DFT results

Compound & Space group & Case & Theory & Work of adhesion to Au(111) from a machine-learning potential (structure relaxed with the potential, not with DFT) [J/m²] \\
\hline
Sr2PdO3 & Immm & partner: Au(111) & a learned potential, on a structure that it relaxed and DFT didn't & 0.69 \\